First-principles data

Crystal & Case & Theory & Remark & Log10 of the rate of crossing the barrier in s⁻¹ (from the gas at 1 Torr, per free site, 25 °C) & Log10 of the rate of crossing the barrier in s⁻¹ (from the gas at 1 Torr, per free site, 250 °C) & Log10 of the rate of crossing the barrier in s⁻¹ (from the gas at 1 Torr, per free site, 600 °C) & Log10 of the rate constant of crossing the barrier in s⁻¹ (from the adsorbed state, 25 °C) & Log10 of the rate constant of crossing the barrier in s⁻¹ (from the adsorbed state, 250 °C) & Log10 of the rate constant of crossing the barrier in s⁻¹ (from the adsorbed state, 600 °C) \\
\hline
H-covered Si(111) with one adatom bound to each topmost Si & etch step (*Si)GeH2Cl + HF(g) → *SiH + GeH2ClF(g) (HF breaking the last Ge-Si back bond), cell area 1.15 nm² & transition-state theory on r2SCAN+rVV10 & this method missed its lab check on barriers & -24.5 & -12.7 & -6.4 & -20.1 & -6.4 & 0.9 \\